Calculated properties

With r²SCAN, we obtain for a (010) slab of orthorhombic NaSi2N3 (Cmc2_1) a surface energy of 1.9 J/m2.
With HSE, we obtain for orthorhombic TiSc2O5 (Pnma) a volume of 11 Å³/atom.
Calculations on orthorhombic Zn2MgSe3 (Imm2) with r²SCAN yield a formation energy of -1.0 eV/atom.
Calculations on trigonal ordered Mg0.2Zn0.8S (P3m1) with r²SCAN yield a bulk modulus of 74 GPa.
Calculations on Y3SnN (Pm-3m) with r²SCAN yield a net magnetic moment of 0.0 μB/atom.
With r²SCAN, we obtain for orthorhombic ordered RhSn0.5Si0.5 (Pmmn) a spin polarisation of the current, negative for the minority spin of 0.00 %, a lowest plasma frequency of any direction of 4.12 eV, a highest plasma frequency of any direction of 6.21 eV, a resistivity times mean free path of 14.0 10⁻¹⁶ Ω m², a resistivity times mean free path, along the best axis of 11.1 10⁻¹⁶ Ω m² and a resistivity times mean free path, along the worst axis of 22.6 10⁻¹⁶ Ω m².
With r²SCAN, we obtain for a (100) slab of A15 CoV3 (NM calculation) a surface energy of 3.2 J/m2.
Calculations on tetragonal ZnCuAgSiSe4 (I-4) with HSE yield a calculated band gap of 1.4 eV.